DFT results

ScRh4Al3 (space group P4/mmm) by r²SCAN -> mean net atomic charge of Sc from Bader analysis 1.57 e, mean net atomic charge of Rh from Bader analysis -1.83 e, mean net atomic charge of Al from Bader analysis 1.92 e
HfS2 (space group #194) by r2SCAN+rVV10 -> magnitude of the S quadrupole coupling constant 0.658 MHz, highest ν_NQR(S) 0.329 MHz
ZnSrOS (space group #36) by HSE06 -> computed band gap 3.8 eV
Cs3Y2N9H18 (space group #167) by r²SCAN -> electron mass m* in the basal (ab) plane 0.47 m₀, conduction-band effective mass along c 0.41 m₀